Simulation summary

Formula	Symmetry	Case	Theory	Remark	Result
ThIrGe3	#107	H_i center	r²SCAN	-	binding energy for single-H insertion -0.63 eV; partial atomic volume of a single added H atom 4.7 Å3; difference in total cell magnetic moment (with minus without one interstitial H atom) 0.00 Bohr magnetons
LiYPtSb	#216	(311) slab	r²SCAN	-	specific surface energy 0.08 J m⁻²
B-doped diamond (C) with a dopant concentration of 10^18.82 cm⁻³, annealed at 700 °C after growth at 1700 °C and a hydrogen pressure of 10^−1 bar	-	-	r2SCAN	hydrogen from H2 or its compound with the anion, whichever gives it the lower chemical potential; in holes, at the solubility limit	log₁₀(doping limit/cm⁻³) 20.28
As in Al8Ga28N36	-	-	HSE06 with charge correction, and PBE+U band edges corrected to HSE06	-	defect level above the VBM 0.7011 eV